{"compound": "rutile SnO2", "system": "Ga_Sn-Ga_Sn complex, charge -1, spin 1/2, about Cs symmetry, nucleus: Sn with 6 O at 2.06 to 2.08 Å, 4.68 Å from the atom with the most spin", "method": "DD-PBE0 on HSE06 geometries", "remark": "the isotropic part lacks core polarization", "a_iso(¹¹⁹Sn) [MHz]": 18.2, "axial component b of the tin-119 hyperfine tensor (A∥ = A_iso + 2b) [MHz]": 0.51}